[r2SCAN+rVV10] PdAu3 (I4/mmm): magnetic moment = 0.00 μB/atom
[r2SCAN meta-GGA] InAl2P3 (Cmc21): magnetic moment = 0.00 μB/atom
[HSE06 hybrid DFT] IrP3O9 (P-1): magnetic moment = 0.00 μB/atom
[r2SCAN+rVV10] PmSe (Fm-3m) (remark: 4f moments left out): magnetic moment = 0.00 μB/atom
[r2SCAN meta-GGA] AcMgPb (I4/mmm) (remark: the magnetic order is undecided): magnetic moment = 0.06 μB/atom
[r2SCAN+rVV10] (H3O)2TiF6 (P321): magnetic moment = 0.00 μB/atom
[HSE06 hybrid DFT] orthorhombic LaGaO3 (Pnma): magnetic moment = 0.00 μB/atom
[r2SCAN meta-GGA] La2OS2 (P21/c): magnetic moment = 0.00 μB/atom
[r2SCAN meta-GGA] Mn3FeAl4 (P4/mmm): magnetic moment = 0.07 μB/atom
[HSE06 hybrid DFT] In2TiO5 (Pnma): magnetic moment = 0.00 μB/atom
[r2SCAN+rVV10] La3SnO (Pm-3m): magnetic moment = 0.00 μB/atom
[r2SCAN+U] Mn2V3O8 (P4332) (remark: the magnetic order is undecided): magnetic moment = 1.00 μB/atom
[r2SCAN0] Ba2GeO4 (I4/mmm): magnetic moment = 0.00 μB/atom
[r2SCAN+rVV10] Sc4Sb3Se (Cmmm): magnetic moment = 0.00 μB/atom
[r2SCAN meta-GGA] Nb4GaC2 (P63/mmc): magnetic moment = 0.00 μB/atom
[HSE06 hybrid DFT] AgAlSeS (I212121): magnetic moment = 0.00 μB/atom